First-principles data

Formula, Space group, System, Theory, Remark, ΔEf [eV/atom], observed
AlInGa₆Te₆Se₂, #8, -, rev-vdW-DF2, -, -0.39, -
Ba₃NbSn₂O₉, #164, -, r2SCAN, -, -2.68, -
Cs2K2CdP2, R-3m, -, PBEsol, -, -0.33, -
KAs, P212121, -, HSE06, -, -0.51, formation enthalpy -102.9 kJ/mol (298 K)
V₃Mn, #225, -, r2SCAN, -, -0.06, -
KMgSbBr₆, #149, -, HSE06, -, -1.32, -
CaNbB4, P6/mmm, -, PBEsol, -, -0.59, -
Ce2Cu2O2TeS, Imma, -, SevenNet-0 (machine-learned potential), -, -1.88, -
Ni₂ZnSn₃Pb, #8, -, MACE-MPA-0 (machine-learned potential), -, -0.10, -
Hf₄PdPtNi₂Si₄, #6, -, r2SCAN-L, -, -0.78, -
Ta3W2Mo3, Immm, -, LDA, doubtful: it includes the strain energy of another functional's geometry, -0.16, -
VSn, P6/mmm, -, HSE06, doubtful: it includes the strain energy of another functional's geometry, -0.14, -
VWIr₂, #74, -, BEEF-vdW, -, -0.32, -
SnPbCd₈Se₂Te₈, #65, -, PET-MAD-S 1.6 (machine-learned potential), -, -0.45, -
CuAl₅, #47, -, MACE-MPA-0 (machine-learned potential), -, -0.02, -
FePt₄Pd, #123, -, PBEsol, -, -0.11, -
Ti₃VTe₈, #166, "two-dimensional crystal, layer count 1", rVV10, -, -0.42, -
In3Ga3PAs5, Cm, -, LDA, doubtful: it includes the strain energy of another functional's geometry, -0.24, -
Sr2LaAg6, P6/mmm, -, HSE06, doubtful: it includes the strain energy of another functional's geometry, -0.25, -
La2PbSnO6, R3, -, HSE06, doubtful: it includes the strain energy of another functional's geometry, -2.47, -
lithiotantite (LiTa₃O₈), -, -, SevenNet-0+D3(BJ) (machine-learned potential), -, -2.85, -
SnGeTe₂S₂, #5, -, r2SCAN, -, -0.24, -
AlGa2Si3P3, Cm, -, r2SCAN, -, -0.36, -
Pd₂Bi, #36, -, r2SCAN+SOC, doubtful: it includes the strain energy of another functional's geometry, -0.16, -